Ag5Zn4Ga (P4/mmm) / r2SCAN meta-GGA / R(450 nm): 67 % / R(550 nm): 71 % / R(633 nm): 74 % / R(650 nm): 75 %
La₇Rh₅ (C2/m, #12) / r2SCAN meta-GGA / R(450 nm): 50 % / R(550 nm): 52 % / R(633 nm): 52 % / R(650 nm): 52 %